* C5 Ti5 V1 (C2/m): GGA-PBEsol shear modulus μ 162 GPa, modulus of elasticity 397 GPa
* BaAs2P (C2/m): r2SCAN+rVV10 shear modulus μ 25 GPa, modulus of elasticity 62 GPa
* Hf3In4 (P4/mbm): GGA-PBEsol shear modulus μ 41 GPa, modulus of elasticity 106 GPa
* Cs2Sr3Cl8 (C2/m): r²SCAN shear modulus μ 4 GPa, modulus of elasticity 12 GPa
* Ga9 Ir3 Sm2 (Cmcm): r²SCAN shear modulus μ 79 GPa, modulus of elasticity 199 GPa
* Al1 Fe2 Mo1 (Fm-3m): r²SCAN shear modulus μ 93 GPa, modulus of elasticity 234 GPa
* Er1 Fe1 Ru1 (Imma): r²SCAN shear modulus μ 45 GPa, modulus of elasticity 123 GPa
* Cu1 Te4 Y5 (I4/m): r2SCAN+rVV10 shear modulus μ 36 GPa, modulus of elasticity 90 GPa
* LiSnTe2 (C2/c): r2SCAN+rVV10 shear modulus μ 21 GPa, modulus of elasticity 53 GPa
* Ge1 Mn1 Tm1 (P-62m): r²SCAN shear modulus μ 55 GPa, modulus of elasticity 136 GPa
* Na7 O32 Ti16 (I-42m): r²SCAN shear modulus μ 56 GPa, modulus of elasticity 149 GPa
* Mo1 Pb1 Ti2 (P4/mmm): LDA shear modulus μ 58 GPa, modulus of elasticity 153 GPa
* Zr7O11N2 (P1): r²SCAN shear modulus μ 95 GPa, modulus of elasticity 246 GPa
* ordered Sc0.75Ga0.25N (Pm-3m): r2SCAN+rVV10 shear modulus μ 160 GPa, modulus of elasticity 384 GPa
* Co4 Mn3 Si1 (R-3m): r²SCAN shear modulus μ 125 GPa, modulus of elasticity 316 GPa
* Ca2Pt7HgP3 (I-4m2): r²SCAN shear modulus μ 47 GPa, modulus of elasticity 128 GPa
* Sc1 Si2 Zr2 (P4/mbm): r²SCAN shear modulus μ 90 GPa, modulus of elasticity 218 GPa
* Al2 Ir1 O6 (P42/mnm): r2SCAN+rVV10 shear modulus μ 128 GPa, modulus of elasticity 329 GPa
* La3Ni (Pnma): r2SCAN+rVV10 shear modulus μ 14 GPa, modulus of elasticity 37 GPa
* Ba1 In2 P2 (P21/m): r2SCAN+rVV10 shear modulus μ 30 GPa, modulus of elasticity 73 GPa
* Co1 Fe1 Si2 (P21): GGA-PBEsol shear modulus μ 138 GPa, modulus of elasticity 346 GPa
* Al2 Hf6 Ni1 (P-62m): r²SCAN shear modulus μ 75 GPa, modulus of elasticity 187 GPa
* Ag1 Ca1 Cu4 (Cmmm): r²SCAN shear modulus μ 39 GPa, modulus of elasticity 104 GPa
* Ag4 Al6 Sr1 (P-6m2): r²SCAN shear modulus μ 31 GPa, modulus of elasticity 82 GPa
* ScCoNiSn (F-43m): r²SCAN shear modulus μ 77 GPa, modulus of elasticity 194 GPa
* Sc6 Te2 Zn1 (P-62m): r²SCAN shear modulus μ 48 GPa, modulus of elasticity 119 GPa
* Nb1 Ti5 (Cm): r²SCAN shear modulus μ 44 GPa, modulus of elasticity 118 GPa
* BaIn (Pm-3m): r²SCAN shear modulus μ 17 GPa, modulus of elasticity 40 GPa
* Hg1 O6 Sb2 (P-31m): r²SCAN shear modulus μ 34 GPa, modulus of elasticity 94 GPa
* Fe1 Sb2 Ti4 (I4/mcm): GGA-PBEsol shear modulus μ 59 GPa, modulus of elasticity 148 GPa
* Li2CuO2 (Immm): r²SCAN shear modulus μ 50 GPa, modulus of elasticity 129 GPa
* Al1 N1 Y3 (Pm-3m): r²SCAN shear modulus μ 72 GPa, modulus of elasticity 172 GPa